{"formula": "tetragonal PtS", "sg": "P42/mmc, tetragonal", "xc": "r²SCAN", "ratio of bulk modulus to shear modulus": 4.04, "P-wave velocity VP [km/s]": 4.36, "transverse speed of sound [km/s]": 1.88, "Debye-averaged speed of sound [km/s]": 2.12, "T_Debye [K]": 238, "glass limit of κ_lat [W m-1 K-1]": 0.64}
{"formula": "tetragonal Pt2MnSc", "sg": "I4/mmm, tetragonal", "xc": "r²SCAN", "shortest Mn–Pt bond length [Å]": 2.79, "shortest Sc–Pt bond length [Å]": 2.79}